Simulation summary

Task: estimate the HSE06 on r2SCAN geometries result for a Ga atom (bonded to 4 O; 3.04 Å from the defect) at an O vacancy holding two H (charge 0; as two H on metals; the missing O was bonded to 1 Ga and 3 Zn; nearest metals Zn at 1.7 Å, Zn at 1.9 Å, Zn at 2.5 Å, Ga at 3.1 Å and In at 3.4 Å) in InGaZnO$_4$ in the amorphous phase (remark: such values missed their lab check; a learned potential made the glass; the sign means little, as η is near 1).
Answer: gallium-71 quadrupolar coupling C_Q -18.8 MHz